Computed values

- Al1 Ca4 Sn3 (C2/c), sodium replacing calcium (Na_Ca), substituted fraction x = 1/16: PET-OMAD-S (machine-learned potential) substitutional energy 0.9 eV
- hexagonal YH3O3 (P63/m), Sr substituting for Y, 1 in 4: B3LYP (remark: doubtful: the moment doesn't fit the electron count, so bands are partly filled on this k-mesh) calculated maximum gap around the Fermi energy 5.126 eV, calculated energy gap between occupied and unoccupied states 0.000 eV, M_tot per cell 0.750 μ_B, maximum local spin moment 0.046 μ_B
- (101)-oriented Au1 Ba1 Mg1 surface (P4/nmm), d_slab = 4.0 Å: GGA-PBEsol surface energy γ 0.7 J m-2
- (11-20)-oriented Au1 Hf1 In1 surface (P-6m2), d_slab = 4.7 Å: HSE (remark: doubtful) average DOS within approximately ±0.2 eV of the Fermi level 0.742 states/eV per atom